Calculated properties

| Formula | Case | Functional | Remark | Molecular ΔE$_{ads}$ (negative for binding) [eV] |
|---|---|---|---|---|
| clean W(110) surface | dicarbonyl(methylcyclopentadienyl)(nitrosyl)molybdenum adsorbed on a full inhibitor layer of acetic acid (bound by AcOH → C2H3O2* + ½ H2; 7.4 per nm²), less one molecule per cell,, 1.48 nm² cell | r²SCAN+rVV10 | not checked against measurements | -0.49 |
| amorphous SiO$_2$ with 4.1 OH/nm² | HfI4 adsorbed on a full inhibitor layer of butylphosphonic acid (bound by BuPO3H2 + OH* → PC4H10O3* + H2O; 3.4 per nm²), less one molecule per cell,, 1.45 nm² cell | rev-vdW-DF2//r²SCAN+rVV10 | not checked against measurements; one patch of a glass that a learned potential made; the slab has a lower form | -1.81 |
| a-Si$_3$N$_4$ with an areal density of 4.3 per nm² for NH$_2$ and 4.3 per nm² for NH | bis(ethylbenzene)molybdenum adsorbed, 1.16 nm² cell | ωB97M-V//r²SCAN+rVV10 | not checked against measurements; a structure isn't fully relaxed; crowded by its periodic images; one patch of a glass that a learned potential made; the slab has a lower form | -1.18 |
| clean Mo(110) surface | tetrakis(dimethylamido)hafnium adsorbed on a full inhibitor layer of trimethoxy(propyl)silane (bound by Si(nPr)(OMe)3 → SiC5H13O2* + CH2O* + ½ H2; 2.0 per nm²), less one molecule per cell,, 1.54 nm² cell | optB88-vdW//r²SCAN+rVV10 | not checked against measurements | -0.89 |
| clean Ru(0001) surface | tricarbonyl(2,3-dimethylbutadiene)ruthenium adsorbed on a full inhibitor layer of acetylacetone (enol) (bound by Hacac → C5H7O2* + ½ H2; 2.5 per nm²), less one molecule per cell,, 1.57 nm² cell | optB88-vdW//r²SCAN+rVV10 | not checked against measurements; it binds more strongly between the inhibitors; the inhibitors move aside, over an unknown barrier | -0.90 |
| clean Cu(111) surface | bis(cyclopentadienyl)cobalt adsorbed on a full inhibitor layer of aniline (bound by aniline → C6H6N* + ½ H2; 5.4 per nm²), less one molecule per cell,, 1.48 nm² cell | rev-vdW-DF2//r²SCAN+rVV10 | not checked against measurements | -0.77 |
| bare (001) face of TiSi$_2$ in the C54 structure (Strukturbericht notation) | HfCl4 adsorbed on a full inhibitor layer of butanethiol (bound by BuSH → C4H9S* + H*; 5.1 per nm²), 1.57 nm² cell | optB88-vdW//r²SCAN+rVV10 | not checked against measurements; the slab has a lower form | -0.56 |
| amorphous Al$_2$O$_3$ with 7.2 OH/nm² | MoCl5 adsorbed on a full inhibitor layer of 1,2,4-triazole (bound by triazole + OH* → C2H2N3* + H2O; 2.7 per nm²), less one molecule per cell,, 1.11 nm² cell | HSE06-D3(BJ)//r²SCAN+rVV10 | not checked against measurements; includes a rearrangement of the surface; one patch of a glass that a learned potential made; the slab has a lower form | -1.89 |
| amorphous HfO$_2$ with 6.7 OH/nm² | (cyclopentadienyl)tris(dimethylamido)hafnium adsorbed on a full inhibitor layer of pivalic acid (bound by tBuCOOH + OH* → C5H9O2* + H2O; 3.3 per nm²), 1.19 nm² cell | HSE06-D3(BJ)//r²SCAN+rVV10 | not checked against measurements; one patch of a glass that a learned potential made | -0.69 |
| bare TiN(100) surface | tricarbonyl(2,3-dimethylbutadiene)ruthenium adsorbed on a full inhibitor layer of acetic acid (bound by AcOH → C2H3O2* + ½ H2; 5.6 per nm²), less one molecule per cell,, 1.78 nm² cell | rev-vdW-DF2//r²SCAN+rVV10 | not checked against measurements | -0.99 |
| amorphous Ta$_2$O$_5$ with 4.7 OH/nm² | MoCl5 adsorbed on a full inhibitor layer of (dimethylamino)trimethylsilane (bound by SiMe3(NMe2) + H* → SiC3H9* + C2H7N; 3.9 per nm²), 1.27 nm² cell | rev-vdW-DF2//r²SCAN+rVV10 | not checked against measurements; one patch of a glass that a learned potential made; the slab has a lower form | -0.49 |
| monoclinic ZrO$_2$($\bar{1}$11), hydroxylated (4.5 bridging OH per nm²) | tetrakis(dimethylamido)zirconium adsorbed on a full inhibitor layer of (dimethylamino)trimethylsilane (bound by SiMe3(NMe2) + H* → SiC3H9* + C2H7N; 3.0 per nm²), less one molecule per cell,, 1.33 nm² cell | r²SCAN+rVV10 | not checked against measurements; includes a rearrangement of the surface | -1.22 |
| Cu$_2$O(100) with 5.6 bridging OH/nm² (model of native copper oxide) | Hf(NO3)4 adsorbed, 1.43 nm² cell | rev-vdW-DF2//r²SCAN+rVV10 | not checked against measurements | -1.43 |
| amorphous TiO2 with 4.1 OH per nm² | H2 adsorbed on a full inhibitor layer of bis(dimethylamino)dimethylsilane (bound by SiMe2(NMe2)2 + H* → SiC4H12N* + C2H7N; 2.0 per nm²), 1.46 nm² cell | HSE06-D3(BJ)//r²SCAN+rVV10 | r2SCAN+rVV10 missed its lab check on layers' densities and losses; one patch of a glass that a learned potential made | -0.09 |
| OH-terminated a-MoO$_3$ (4.1 OH/nm²) as a model for molybdenum native oxide | butanal adsorbed, 1.46 nm² cell | r²SCAN+rVV10 | not checked against measurements; one patch of a glass that a learned potential made | -1.07 |